{"compound": "emplectite CuBiS2", "method": "r²SCAN+D3(BJ)", "remark": "doubtful: it includes the strain energy of another functional's geometry", "heat of formation [eV atom⁻¹]": -0.42, "observed": "formation enthalpy = -138.2 kJ/mol, or -0.3581 eV/atom (298 K, EMF)"}
{"compound": "GeNb2SiSb2", "space_group": "P-4m2", "method": "PET-OMat-S (machine-learned potential)", "heat of formation [eV atom⁻¹]": -0.37}
{"compound": "Ba3HfZrTiO9", "space_group": "P3m1", "method": "r²SCAN+D3(BJ)-ATM", "heat of formation [eV atom⁻¹]": -3.59}
{"compound": "BaCaLi2Zn2", "space_group": "P-3m1", "method": "LDA", "heat of formation [eV atom⁻¹]": -0.07}
{"compound": "Zn2TiSnO6", "space_group": "R3", "method": "RPA@r²SCAN", "heat of formation [eV atom⁻¹]": -2.20}
{"compound": "Cs2SrCdCl6", "space_group": "Fm-3m", "method": "r²SCAN", "heat of formation [eV atom⁻¹]": -2.19}
{"compound": "Ir4Bi4Se3S", "space_group": "R3", "method": "GGA-PBEsol", "heat of formation [eV atom⁻¹]": -0.27}
{"compound": "InAl3P4", "space_group": "P3m1", "method": "rSCAN", "remark": "doubtful: it includes the strain energy of another functional's geometry", "heat of formation [eV atom⁻¹]": -0.65}
{"compound": "InHCl", "space_group": "I4/mmm", "method": "GGA-PBEsol", "heat of formation [eV atom⁻¹]": -0.51}
{"compound": "BaLaPd2", "space_group": "P4/mmm", "method": "PBEsol+SOC", "remark": "doubtful: it includes the strain energy of another functional's geometry", "heat of formation [eV atom⁻¹]": -0.60}
{"compound": "VCr3S6", "space_group": "R-3", "method": "GGA-PBEsol", "remark": "not the ground state", "heat of formation [eV atom⁻¹]": -0.80}
{"compound": "TlCdRhCl6", "space_group": "P312", "method": "LDA", "remark": "doubtful: it includes the strain energy of another functional's geometry", "heat of formation [eV atom⁻¹]": -0.99}
{"compound": "RuAgGaAl", "space_group": "F-43m", "method": "r²SCAN", "heat of formation [eV atom⁻¹]": -0.15}
{"compound": "CaTl2Te4", "space_group": "Cccm", "method": "GGA-PBEsol", "heat of formation [eV atom⁻¹]": -0.46}
{"compound": "TlAlS2", "space_group": "I4/mcm", "method": "LAK", "remark": "doubtful: it includes the strain energy of another functional's geometry", "heat of formation [eV atom⁻¹]": -1.03}
{"compound": "HfTiNi3W", "space_group": "R3m", "method": "r²SCAN", "heat of formation [eV atom⁻¹]": -0.20}